r²SCAN predicts that MnZr3(P2O7)4 in P1 has a calculated VBM–CBM gap of 2.3 eV.
r²SCAN predicts that a dilute Rh impurity in Zr6ScN8 in Fm-3m, No. 225 has a rhodium heat of solution of 0.93 eV, a Rh dissolution enthalpy under solute-saturated conditions of 1.33 eV and a relaxation volume of the Rh solute of -3.2 Å3.
r²SCAN gives Ga2CaAs2 in R-3m, No. 166 a lowest E_f (antisite pair) of 2.53 eV.
PBEsol predicts that the (101) facet of V5TiC4 in C2/m, No. 12 has an E_surf of 2.7 J m-2.
HSE06 predicts that Ti3Ba4O10 in Fmm2, No. 42 has a magnetic moment of 0.0 μ_B/atom.
r²SCAN gives YLa2O3 in P-3m1, No. 164 a bulk elastic modulus of 135 GPa.
r²SCAN predicts that a neutral N monovacancy (V(N)) in ordered Zr0.25Ti0.75N in Cmmm, No. 65 has a change in total cell magnetization due to one vacancy of 0.00 μB.
r²SCAN+rVV10 gives the (10-12) facet of Al2ScB6 in P6/mmm, No. 191 an E_surf of 2.2 J m-2.